Calculated properties

Task: estimate the MACE-MPA-0 (machine-learned potential) result for Ru2CoPt4Ge2Si2 [P3m1].
Answer: formation energy -0.2 eV/atom

Task: estimate the PET-OMAD-S (machine-learned potential) result for a neutral missing S atom (site 1 of 2) in Pb3 S3 Se1 Sn3 Te2 [Cm] (pure-element reservoirs, 36-atom supercell).
Answer: formation energy 1.8 eV

Task: estimate the PBEsol result for Sb incorporated on the Te sublattice in rock salt PbTe [Fm-3m] (substitution level 1/16) (remark: doubtful).
Answer: substitution energy 1.2 eV

Q: What does LDA give for a two-dimensional (2D) nanosheet of Mo1 S2 Se2 W1 [Pm] (layer count 2) (remark: doubtful)?
A: The electron affinity is 5.2 eV.

Q: What does vdW-DF-C09 give for the (11-20) surface plane of Al1 As1 In1 Sb1 [P3m1] (t_film = 6.6 Å)?
A: The ionization energy is 5.1 eV.

Task: estimate the PBE result for H6 K2 O6 Sn1 [R-3].
Answer: static dielectric constant 7

Q: What does r²SCAN give for B2 Co1 Ni1 [P21/m]?
A: The lattice constant a is 3.886 Å, the lattice constant b is 2.979 Å, the lattice constant c is 5.636 Å, the density is 7.451 g/cm³, the mean distance to the nearest neighbour is 1.933 Å and the β of the conventional cell is 107.9 °.

Task: estimate the PBEsol result for a (110)-oriented slab of Cu1 Pt1 Zr2 (around 9 angstroms thick, outermost copper swapped out for gold).
Answer: mean distance to the nearest neighbour 2.764 Å, height between the outermost atoms 7.426 Å and distance from a replaced site to the nearest atom of the rest of the film 2.812 Å

Task: estimate the PBE result for the (001) surface plane of MnP-type PtSi (t_film = 6.0 Å).
Answer: mean distance to the nearest neighbour 2.426 Å, distance between the film's outermost nuclei 4.915 Å and shortest distance between two atoms 2.406 Å

Task: estimate the PBEsol result for the (010) surface of Ti3SeS2 [Cm] (4.9 Å film).
Answer: surface energy 1.6 J/m2

Task: estimate the AM05 result for the (100) surface plane of Co2 Fe3 Ti1 [Cmmm] (t_film = 6.0 Å) (remark: doubtful).
Answer: density of states within about 0.2 eV of the Fermi level 0.922 states/eV per atom, spin polarisation near the Fermi level -54.13 % and largest spin moment on one atom 2.563 μB

Task: estimate the r²SCAN+rVV10 result for the (11-20) surface plane of Bi1 K1 S2 [R-3m] (t_film = 6.1 Å).
Answer: electron affinity 3.4 eV

Q: What does PBEsol give for the (11-20) surface plane of Ag1 Ca1 Ga1 Sb2 [P3m1] (t_film = 4.5 Å)?
A: The ionization energy is 4.6 eV.

Q: What does PBEsol give for the (10-11) surface plane of Fe2 Ni1 [P-3m1] (t_film = 4.0 Å)?
A: The work function is 4.9 eV.

Task: estimate the HSEsol result for Ge3 Si2 Sn3 [Cm].
Answer: computed band gap 0.2 eV

Q: What does PBE+D3(BJ) give for a neutral missing Se atom (site 4 of 5) in Hf2 S3 Se5 Sn2 [Pm] (24-atom simulation cell) (remark: doubtful)?
A: The net spin moment of the cell is 0.218 μB and the largest spin moment on one atom is 0.036 μB.

Q: What does r²SCAN give for Cu1 F4 Na2 [P21/c]?
A: The mean distance from Cu to its 4 nearest neighbours is 1.913 Å.

Q: What does r²SCAN+D3(BJ) give for the (100) surface plane of S2 Sc2 Se1 [I-4m2] (t_film = 5.7 Å)?
A: The ionization energy is 5.4 eV.

Q: What does PBEsol give for a neutral missing W atom in C2 Mo1 W1 [Pmm2] (32-atom simulation cell)?
A: The density of states within about 0.4 eV of the Fermi level is 0.309 states/eV per atom.

Q: What does vdW-DF give for Ag2 F5 Li2 Na1 [Imm2]?
A: The computed band gap is 1.2 eV.

Q: What does PBE give for a neutral H interstitial in O3 Y2 [R-3c] (30-atom simulation cell)?
A: The largest shift of a host atom is 0.093 Å.

Q: What does PBE give for S3 Se1 Zn4 [Cm]?
A: The lattice constant a is 12.93 Å, the lattice constant b is 3.897 Å, the lattice constant c is 6.750 Å, the density is 4.332 g/cm³, the mean distance to the nearest neighbour is 2.367 Å and the β of the conventional cell is 100.0 °.

Q: What does revTPSS give for the (100) surface of Pb2SnSeTe2 [Imm2] (8.9 Å film)?
A: The electron affinity is 3.8 eV.

Task: estimate the LDA (VWN) result for Zn incorporated on the Rh sublattice (site 1 of 3) in Co3 Rh3 Ru2 [P3m1] (16.7% Zn doping).
Answer: density of states within about 0.4 eV of the Fermi level 1.233 states/eV per atom, spin polarisation near the Fermi level -14.85 %, net spin moment of the cell 9.924 μB and largest spin moment on one atom 1.720 μB